Computed values

Ca₇Cu₁₇O₂₄ (space group Pm, monoclinic); DFT-HSE06; theoretical band gap 3.09 eV
Li₂Cu₃(SeO₃)₂(SeO₄)₂ (space group C2/c, monoclinic); DFT-HSE06; theoretical band gap 4.16 eV
SrS3O9 (space group P21); DFT-r2SCAN; theoretical band gap 3.75 eV
CsAgBiBr₆ (space group C2, monoclinic); r2SCAN+rVV10; theoretical band gap 0.49 eV
FeNiB2 (space group Amm2); DFT-r2SCAN; theoretical band gap 0.00 eV
BaCuScTe₃ (space group Cmcm, orthorhombic); DFT-HSE06; theoretical band gap 0.85 eV
KLiCuI₃ (space group P2₁/m, monoclinic); r2SCAN+rVV10; theoretical band gap 2.72 eV
beta-HfNCl; GW (G0W0 from r2SCAN); theoretical band gap 3.57 eV [experiment: band gap = 3.5 eV (β, indirect, approximate)]
C18H4N2O4 (space group P21/c); DFT-HSE06; theoretical band gap 2.40 eV
La3Au2Zn9 (space group Immm); DFT-r2SCAN; theoretical band gap 0.00 eV
C₁₀H₁₅N₉Zn (space group P1̄, triclinic); DFT-HSE06; theoretical band gap 3.17 eV
SrHfS₃ (space group R3c, rhombohedral); DFT-HSE06; theoretical band gap 2.30 eV
Rb₃AuSn₄ (space group Pmmn, orthorhombic); DFT-HSE06; theoretical band gap 0.97 eV
Sr₄FeRuO₈ (space group Cmmm, orthorhombic); DFT-HSE06; theoretical band gap 2.05 eV
IrPTe (space group Pca2₁, orthorhombic); DFT-HSE06; theoretical band gap 1.37 eV
Ag4Br3Cl (space group Pmmn); DFT-HSE06; theoretical band gap 2.42 eV
Am(IO₃)₃ (space group P2₁/c, monoclinic); DFT-HSE06; theoretical band gap 3.43 eV
PaO₂Cl (space group Cmcm, orthorhombic); DFT-HSE06; theoretical band gap 4.36 eV
KCe₂PaO₆(O₂) (space group P2/m, monoclinic); DFT-HSE06; theoretical band gap 2.87 eV
Tl₆Ge₂O₇ (space group P3̄, trigonal); DFT-HSE06; theoretical band gap 2.26 eV
AgRhSnS₄ (space group Imma, orthorhombic); DFT-HSE06; theoretical band gap 1.65 eV
Ag₂CuGaF₆ (space group P2₁/c, monoclinic); DFT-HSE06; theoretical band gap 0.74 eV
SrMgPaN3 (space group P21/m); DFT-HSE06; theoretical band gap 3.08 eV
Sr₂PdSb (space group P2₁/m, monoclinic); r2SCAN+rVV10; theoretical band gap 0.00 eV
Cs₃MoF₆ (space group Fm3̄m, cubic); DFT-HSE06; theoretical band gap 3.66 eV
KPbFe2Cl8 (space group P1); r2SCAN+U+rVV10; theoretical band gap 1.34 eV
SiAs₄Se₈ (space group F4̄3m, cubic); DFT-HSE06; theoretical band gap 1.03 eV
Sr₃Mn₂RhO₉ (space group P3̄m1, trigonal); DFT-HSE06; theoretical band gap 0.00 eV
Fe2TaS3 (space group P21/m); DFT-HSE06; theoretical band gap 0.00 eV
Sr₂CaRhO₆ (space group Fm3̄m, cubic); DFT-HSE06; theoretical band gap 0.91 eV
TiF₄ (space group P1̄, triclinic); r2SCAN+rVV10; theoretical band gap 5.70 eV
C7H9CuIN (space group C2/c); DFT-HSE06; theoretical band gap 2.62 eV